TiHf4C2N3 (Immm), (010) face, film thickness 9.0 Å; DFT (PBEsol); computed band gap 0.00 eV
Sr5N2S2 (C2/m), (010) face, film thickness 7.3 Å; HSE06 hybrid DFT; computed band gap 1.35 eV
NbMnRuIr (F-43m), (110) surface, 6.5 Å film; PBEsol+DMFT; computed band gap 0.00 eV
Tl3AlAu4Ti4 (P-43m); HSE06 hybrid DFT; computed band gap 0.71 eV
Ca4Zn2N2BiSb (Pm); HSE06 hybrid DFT; computed band gap 0.67 eV
PdRb2H4 (P42/mnm), (100) face, film thickness 8.7 Å; PBEsol+DMFT; computed band gap 3.29 eV
ordered In0.5Al0.5Se (R3m), (11-20) face, film thickness 5.6 Å; HSE06 hybrid DFT; computed band gap 1.48 eV
RuBaP (P4/nmm), (100) face, film thickness 8.1 Å; HSE06 hybrid DFT; computed band gap 0.00 eV
Si4C3Ge (Pmc21); HSE06 hybrid DFT; computed band gap 1.28 eV
beta-technetium(III) chloride, 2D sheet, 3-layer-thick film; HSE06+D3(BJ) (remark: doubtful); computed band gap 0.81 eV
ordered SnGe0.5Si1.5N4 (Cc); HSE06 hybrid DFT; computed band gap 3.50 eV
SnBa3N (P63/mmc), (11-20) face, film thickness 7.6 Å; HSE06 hybrid DFT; computed band gap 0.00 eV
Pd2Pt4Nb (C2/m); HSE06 hybrid DFT; computed band gap 0.00 eV
IrNb2Ta2 (Fmmm); HSE06 hybrid DFT; computed band gap 0.00 eV
Ni2PtRh (I-4m2); TASK; computed band gap 0.00 eV
AlCu3Co (I4mm), (110) face, film thickness 3.8 Å; HSE06 hybrid DFT; computed band gap 0.00 eV